Crystal & Symmetry & Functional & Result & expt. \\
\hline
BeZnSn$_{2}$As$_{4}$ & I$\bar{4}$ & r2SCAN+rVV10 & crystallographic density D$_{x}$ 5.42 g/cm³; energy relative to competing phases 5 meV/atom; crystal binding energy relative to isolated atoms 3.34 eV per atom & - \\
Mn$_{2}$CoSn$_{3}$ & Cmmm & r2SCAN & crystallographic density D$_{x}$ 7.48 g/cm³; energy relative to competing phases 79 meV/atom; crystal binding energy relative to isolated atoms 3.50 eV per atom; total density of states (TDOS) at E$_{F}$ 0.58 per eV per atom & - \\
Ca$_{2}$Au$_{6}$Ge$_{3}$ & R$\bar{3}$c & r2SCAN & crystallographic density D$_{x}$ 11.06 g/cm³; energy relative to competing phases 69 meV/atom; crystal binding energy relative to isolated atoms 3.69 eV per atom; total density of states (TDOS) at E$_{F}$ 0.31 per eV per atom & - \\
Pd3Bi2 & Ibam & r2SCAN & crystallographic density D$_{x}$ 11.86 g/cm³; energy relative to competing phases 17 meV/atom; crystal binding energy relative to isolated atoms 3.62 eV per atom; total density of states (TDOS) at E$_{F}$ 0.36 per eV per atom & - \\
HfZr$_{5}$C$_{4}$ & C2/m & r2SCAN & crystallographic density D$_{x}$ 7.30 g/cm³; energy relative to competing phases 63 meV/atom; crystal binding energy relative to isolated atoms 7.36 eV per atom; total density of states (TDOS) at E$_{F}$ 0.41 per eV per atom & - \\
La$_{3}$YSe$_{6}$ & R$\bar{3}$ & r2SCAN+rVV10 & crystallographic density D$_{x}$ 5.03 g/cm³; energy relative to competing phases 79 meV/atom; crystal binding energy relative to isolated atoms 5.57 eV per atom & - \\
Ba$_{2}$BiInS$_{5}$ & Cmc2$_{1}$ & r2SCAN+rVV10 & crystallographic density D$_{x}$ 5.15 g/cm³; energy relative to competing phases -21 meV/atom; crystal binding energy relative to isolated atoms 4.30 eV per atom & density 5.118 g/cm³ (single crystal, 293 K, X-ray density, single-crystal X-ray diffraction) \\
LiSb$_{4}$Te$_{7}$ & P$\bar{3}$m1 & r2SCAN+rVV10 & crystallographic density D$_{x}$ 6.18 g/cm³; energy relative to competing phases 14 meV/atom; crystal binding energy relative to isolated atoms 2.77 eV per atom; total density of states (TDOS) at E$_{F}$ 0.27 per eV per atom & - \\
Ca$_{3}$Nb$_{2}$O$_{8}$ & C2/m & r2SCAN+rVV10 & crystallographic density D$_{x}$ 3.89 g/cm³; energy relative to competing phases 120 meV/atom; crystal binding energy relative to isolated atoms 6.46 eV per atom & Ca3Nb2O8 (phase not stated): density 4.23 g/cm³ \\
NiAu$_{3}$ & P4/mmm & r2SCAN+rVV10 & crystallographic density D$_{x}$ 17.43 g/cm³; energy relative to competing phases 54 meV/atom; crystal binding energy relative to isolated atoms 4.03 eV per atom; total density of states (TDOS) at E$_{F}$ 0.21 per eV per atom & - \\
Ga$_{2}$Te$_{3}$ & Imm2 & r2SCAN & crystallographic density D$_{x}$ 5.37 g/cm³; energy relative to competing phases 10 meV/atom; crystal binding energy relative to isolated atoms 2.89 eV per atom & Ga2Te3 (F-43m): cohesive energy 3.04 eV per atom (heats of formation); Ga2Te3 (α, F-43m): density 5.57 g/cm³ (300 K) \\
V$_{3}$Al$_{2}$B$_{2}$ & Cmmm & r2SCAN & crystallographic density D$_{x}$ 4.70 g/cm³; energy relative to competing phases 118 meV/atom; crystal binding energy relative to isolated atoms 5.35 eV per atom; total density of states (TDOS) at E$_{F}$ 0.53 per eV per atom & - \\
Ti$_{3}$Ni$_{4}$P$_{4}$ & Immm & r2SCAN & crystallographic density D$_{x}$ 6.15 g/cm³; energy relative to competing phases 47 meV/atom; crystal binding energy relative to isolated atoms 5.17 eV per atom; total density of states (TDOS) at E$_{F}$ 0.57 per eV per atom & - \\
Sr3FeMoO7 & I4mm & r2SCAN+U & crystallographic density D$_{x}$ 5.40 g/cm³; energy relative to competing phases 6 meV/atom & - \\
Co$_{3}$Pd$_{4}$ & R$\bar{3}$m & PBEsol & crystallographic density D$_{x}$ 11.01 g/cm³; energy relative to competing phases 78 meV/atom; total density of states (TDOS) at E$_{F}$ 1.34 per eV per atom & - \\
BaMo$_{2}$(PO$_{4}$)$_{3}$ & R$\bar{3}$c & r2SCAN+U & crystallographic density D$_{x}$ 3.96 g/cm³; energy relative to competing phases 24 meV/atom; total density of states (TDOS) at E$_{F}$ 0.16 per eV per atom & - \\
Ti$_{5}$O$_{2}$ & C2/m & r2SCAN & crystallographic density D$_{x}$ 4.99 g/cm³; energy relative to competing phases 23 meV/atom; crystal binding energy relative to isolated atoms 5.86 eV per atom; total density of states (TDOS) at E$_{F}$ 0.43 per eV per atom & - \\
CuV$_{2}$Te$_{4}$ & C2/m & r2SCAN & crystallographic density D$_{x}$ 6.78 g/cm³; energy relative to competing phases 66 meV/atom; crystal binding energy relative to isolated atoms 3.59 eV per atom; total density of states (TDOS) at E$_{F}$ 0.36 per eV per atom & - \\
Ca2InTaO6 & P21/c & r2SCAN & crystallographic density D$_{x}$ 6.28 g/cm³; energy relative to competing phases -12 meV/atom; crystal binding energy relative to isolated atoms 6.14 eV per atom & - \\
MnNiP & Pnma & r2SCAN & crystallographic density D$_{x}$ 6.71 g/cm³; energy relative to competing phases -60 meV/atom; crystal binding energy relative to isolated atoms 4.39 eV per atom; total density of states (TDOS) at E$_{F}$ 0.42 per eV per atom & - \\
LiSm$_{2}$FeO$_{6}$ & P2$_{1}$/c & r2SCAN & crystallographic density D$_{x}$ 7.00 g/cm³; energy relative to competing phases -66 meV/atom & - \\
Bi2SiSe4 & R3m & r2SCAN+rVV10 & crystallographic density D$_{x}$ 6.82 g/cm³; energy relative to competing phases 198 meV/atom; crystal binding energy relative to isolated atoms 3.21 eV per atom & - \\
TlRhTe$_{2}$ & R$\bar{3}$m & r2SCAN+rVV10 & crystallographic density D$_{x}$ 8.89 g/cm³; energy relative to competing phases 49 meV/atom; crystal binding energy relative to isolated atoms 3.66 eV per atom; total density of states (TDOS) at E$_{F}$ 0.53 per eV per atom & - \\
ureyite (NaCrSi$_{2}$O$_{6}$) & - & r2SCAN+U & crystallographic density D$_{x}$ 3.59 g/cm³; energy relative to competing phases -37 meV/atom & density 3.605 g/cm³ (ureyite, X-ray density) \\